Simulation summary

formula & space group & method & cell volume per atom [Å³ per atom] \\
\hline
NaBiSe2 & R3m & rSCAN & 27.5 \\
Ge3S3Se2Te & P3m1 & r²SCAN+rVV10 & 22.1 \\